First-principles data

lanthanum(III) oxide (La2O3) [P6/mmm, No. 191], initialized in the P321 phase
functional: GGA-PBE
static k value: 22.9
observed: La2O3 (P-3m1): static permittivity 30 (approximate)